DFT results

DFT-LDA run on tetragonal Na2TlPS4 (I-42m) (remark: doubtful) finished: hole effective mass (harmonic mean over directions) = 0.670 m0
rVV10 run on monoclinic CH7P7O4 (Pc), at a pressure of 4.5 GPa (remark: doubtful) finished: hole effective mass (harmonic mean over directions) = 1.286 m0